Calculated properties

Task: estimate the DFT-r2SCAN result for Be3Si2O7 [P2_1, no. 4].
Answer: enthalpy of formation -2.9 eV per atom

Q: What does DFT-r2SCAN give for PtAuInBi [P2_1/m, no. 11]?
A: The enthalpy of formation is -0.2 eV per atom.

Q: What does B3LYP give for Ti3SnO8 [C2/m, no. 12]?
A: The enthalpy of formation is -2.9 eV per atom.

Task: estimate the r2SCAN+rVV10 result for Ba2N [I4/mcm].
Answer: enthalpy of formation -0.6 eV per atom

Q: What does r2SCAN+rVV10 give for ordered Mg0.5Hg0.5O [R-3m, no. 166]?
A: The enthalpy of formation is -1.7 eV per atom.

Task: estimate the DFT-HSE06 result for TlAg2RhO4 [P-31m, no. 162].
Answer: enthalpy of formation -0.5 eV per atom

Q: What does DFT-r2SCAN give for SiC2 [R-3m, no. 166]?
A: The enthalpy of formation is 0.7 eV per atom.

Task: estimate the DFT-r2SCAN result for Rh2Sb [Fm-3m].
Answer: enthalpy of formation -0.4 eV per atom

Task: estimate the DFT-r2SCAN result for MgTa2S4 [Pnnm, no. 58].
Answer: enthalpy of formation -1.4 eV per atom

Task: estimate the DFT-r2SCAN result for BaSnIr2O6 [C2/m].
Answer: enthalpy of formation -1.5 eV per atom

Task: estimate the DFT-r2SCAN result for Li4Mg2AlSi [P-4m2, no. 115].
Answer: enthalpy of formation -0.2 eV per atom

Task: estimate the DFT-r2SCAN result for Nb6C5H [C2/m, no. 12].
Answer: enthalpy of formation -0.6 eV per atom

Task: estimate the r2SCAN+rVV10 result for Te4Se [P3121].
Answer: enthalpy of formation 0.0 eV per atom

Task: estimate the DFT-r2SCAN result for TaW2C2 [R-3m, no. 166].
Answer: enthalpy of formation -0.2 eV per atom

Task: estimate the r2SCAN+rVV10 result for GaAl3N4 [P3m1].
Answer: enthalpy of formation -1.4 eV per atom

Q: What does r2SCAN+rVV10 give for InAs7Se12 [Pmc21]?
A: The enthalpy of formation is -0.2 eV per atom.